Crystal	Symmetry	System	Functional	Remark	Ionization potential (IP) [eV]
RbInPo	Cmcm	(001) surface, 8.3 Å film	HSEsol	doubtful: this k-mesh is coarse for a metal	3.78
ordered MgSe0.5Te0.5 (11-20) surface	R-3m, No. 166	t_film = 10.0 Å	DFT (PBEsol)	-	4.67
monazite-type lead(II) selenate (001) surface	-	t_film = 7.0 Å	r2SCAN+rVV10	-	7.77
ordered MoS1.5Te0.5	-	sheet	HISS	doubtful	6.68
ordered WSe0.5Te1.5	P21/m, No. 11	sheet, 1L	vdW-DF2	doubtful	5.18
LaAuS2 (010) surface	C2/m, No. 12	t_film = 9.2 Å	DFT (PBEsol)	-	5.23
Cs2CaClI3 (010) surface	Immm, No. 71	t_film = 9.1 Å	DFT (PBEsol)	-	5.35
ordered Cd0.25Zn0.75Te (11-20) surface	R3m, No. 160	t_film = 6.5 Å	PBEsol+D3	-	5.33